We ran r²SCAN on Lu2O2(CN2) in #164 and found that its energy of formation is -2.35 eV/atom.
We ran r²SCAN on chalcopyrite TlAgSe2 in #122 and found that its energy of formation is -0.25 eV/atom.
We ran PBE on Tl2MnSnTe4 in I-42m and found that its energy of formation is -0.22 eV/atom.
When alpha-RuP4 in P21/c is calculated with r²SCAN, the energy of formation is -0.51 eV/atom.
We ran r²SCAN on SmAgTe2 in #164 and found that its energy of formation is -1.09 eV/atom.
When BaCdBi2 in I4/mmm is calculated with r2SCAN+rVV10, the energy of formation is -0.67 eV/atom.
When Ba2Cr2N5 in #166 is calculated with r²SCAN, the energy of formation is -0.87 eV/atom.
When LaBiAl2O6 in #26 is calculated with r²SCAN, the energy of formation is -2.93 eV/atom.